{"compound": "single Al adatom on 1.5%-biaxially-tensile-strained monolayer WSe2", "method": "DFT (PBEsol)", "remark": "the same calculation in r2SCAN+rVV10 missed its lab check on metal adatoms", "adsorption energy from the free atom (negative if bound) [eV]": -1.249}
{"compound": "adsorbed Cu monomer on Al(111) with a quarter monolayer of Cu alloyed into the top layer", "method": "DFT (PBEsol)", "remark": "the same calculation in r2SCAN+rVV10 missed its lab check on metal adatoms; the adatom is partly embedded, or the surface buckles under it; the added element's arrangement is assumed", "adsorption energy from the free atom (negative if bound) [eV]": -3.886}
{"compound": "adsorbed Mg monomer on Ru(0001) with a complete H adlayer occupying the threefold fcc sites", "method": "RPBE", "remark": "the same calculation in r2SCAN+rVV10 missed its lab check on metal adatoms", "adsorption energy from the free atom (negative if bound) [eV]": -0.893}
{"compound": "isolated F adatom on the bare InP(110) surface", "method": "rev-vdW-DF2", "remark": "not checked against measurements", "adsorption energy from the free atom (negative if bound) [eV]": -3.504}
{"compound": "isolated Y adatom on the bare AlN(10-10) surface", "method": "rev-vdW-DF2", "remark": "the same calculation in r2SCAN+rVV10 missed its lab check on metal adatoms", "adsorption energy from the free atom (negative if bound) [eV]": -4.293}
{"compound": "single adatom of W on Ta(110) with one quarter of its top-layer sites taken by Cr", "method": "r2SCAN+rVV10", "remark": "this method missed its lab check on metal adatoms; the added element's arrangement is assumed", "adsorption energy from the free atom (negative if bound) [eV]": -6.720}
{"compound": "Hf_1 on Au(111)", "method": "RPBE", "remark": "the same calculation in r2SCAN+rVV10 missed its lab check on metal adatoms; the adatom is metastable, as it's lower once it enters or rearranges the surface", "adsorption energy from the free atom (negative if bound) [eV]": -4.295}
{"compound": "B_1 on W(211)", "method": "DFT (PBEsol)", "remark": "not checked against measurements", "adsorption energy from the free atom (negative if bound) [eV]": -6.863}
{"compound": "single zinc adatom on the bare NiSi(010) surface indexed in the Pnma setting with b as the smallest lattice parameter", "method": "RPBE", "remark": "the same calculation in r2SCAN+rVV10 missed its lab check on metal adatoms; probably depends on the cell's size; the thin slab distorts; the surface is metastable, as it has a lower form", "adsorption energy from the free atom (negative if bound) [eV]": -1.172}
{"compound": "adsorbed Rh monomer on ML 1T-HfS2", "method": "rev-vdW-DF2", "remark": "the same calculation in r2SCAN+rVV10 missed its lab check on metal adatoms", "adsorption energy from the free atom (negative if bound) [eV]": -4.657}
{"compound": "a single Bi adatom on bare RuAl(110)", "method": "rev-vdW-DF2", "remark": "the same calculation in r2SCAN+rVV10 missed its lab check on metal adatoms", "adsorption energy from the free atom (negative if bound) [eV]": -3.966}
{"compound": "C_1 on Ag(100)", "method": "RPBE", "remark": "not checked against measurements", "adsorption energy from the free atom (negative if bound) [eV]": -3.783}